r²SCAN run on Li6UO6 (R-3m, rhombohedral) finished: magnetic moment per atom = 0.00 μB per atom
r2SCAN+rVV10 run on MgSnSb2 (I-42d) finished: magnetic moment per atom = 0.00 μB per atom
r²SCAN run on NaLi2La7Fe2O16 (Cm, monoclinic) finished: magnetic moment per atom = 0.00 μB per atom
r²SCAN run on Pd5Se4 (I4/m) finished: magnetic moment per atom = 0.00 μB per atom
r2SCANh run on Sr3Sn2O7 (Cmc21) finished: magnetic moment per atom = 0.00 μB per atom
r²SCAN run on MgGa2SnN4 (Pmn21) finished: magnetic moment per atom = 0.00 μB per atom
r²SCAN run on Cu2HgSnTe3Se (Cm) finished: magnetic moment per atom = 0.00 μB per atom
r²SCAN run on ScRuSi (Pnma) finished: magnetic moment per atom = 0.00 μB per atom